Calculated properties

Fr2TlIn3Cl6 [Amm2]; r²SCAN+SOC (remark: doubtful: the cell and its end members may not have kept one structure); energy of mixing from FrTl2Cl3 and FrIn2Cl3 in the I4/mmm structure: -12.28 meV/atom